Computed values

Calculations on Zr3Nb2Ge3 in P63/mcm, No. 193 with DFT (r2SCAN) yield a colour CIELAB (L*) of 78, a colour CIELAB (a*) of -1, a colour CIELAB (b*) of 4 and a colour CIELAB (C*) of 4. With DFT (r2SCAN), we obtain for Mg3Au4In7 in C2/m, No. 12 a colour CIELAB (L*) of 92, a colour CIELAB (a*) of 0.00, a colour CIELAB (b*) of 0.00 and a colour CIELAB (C*) of 0.00. Calculations on MgAgGa2 in P4/mmm, No. 123 with DFT (r2SCAN) yield a colour CIELAB (L*) of 90, a colour CIELAB (a*) of -1, a colour CIELAB (b*) of -1 and a colour CIELAB (C*) of 2. With DFT (r2SCAN), we obtain for NiPd in Cmcm a colour CIELAB (L*) of 85, a colour CIELAB (a*) of 0.00, a colour CIELAB (b*) of 2 and a colour CIELAB (C*) of 2. Calculations on Mg2Ni3Zn in P63/mmc, No. 194 with DFT (r2SCAN) yield a colour CIELAB (L*) of 82, a colour CIELAB (a*) of 1, a colour CIELAB (b*) of 16 and a colour CIELAB (C*) of 16. With DFT (r2SCAN), we obtain for La2Cu4AgGe3 in P-4m2 a colour CIELAB (L*) of 75, a colour CIELAB (a*) of 2, a colour CIELAB (b*) of 1 and a colour CIELAB (C*) of 2. With DFT (r2SCAN), we obtain for Remeika phase Sm3Rh4Sn13 a colour CIELAB (L*) of 81, a colour CIELAB (a*) of 0.00, a colour CIELAB (b*) of -2 and a colour CIELAB (C*) of 2. With DFT (r2SCAN), we obtain for SrSi2 in P4332 a colour CIELAB (L*) of 77, a colour CIELAB (a*) of 0.00, a colour CIELAB (b*) of 0.00 and a colour CIELAB (C*) of 0.00. Calculations on YRuCu in Cmcm, No. 63 with DFT (r2SCAN) yield a colour CIELAB (L*) of 81, a colour CIELAB (a*) of 1, a colour CIELAB (b*) of 1 and a colour CIELAB (C*) of 2. Calculations on La3RhSe2 in I4/mmm, No. 139 with r2SCAN+rVV10 yield a colour CIELAB (L*) of 58, a colour CIELAB (a*) of 2, a colour CIELAB (b*) of -6 and a colour CIELAB (C*) of 7. Calculations on Sr2Mg3Si4 in C2/m, No. 12 with DFT (r2SCAN) yield a colour CIELAB (L*) of 72, a colour CIELAB (a*) of 0.00, a colour CIELAB (b*) of -2 and a colour CIELAB (C*) of 2. With DFT (r2SCAN), we obtain for Li5Hg3 in Cmmm a colour CIELAB (L*) of 94, a colour CIELAB (a*) of 0.00, a colour CIELAB (b*) of -1 and a colour CIELAB (C*) of 1.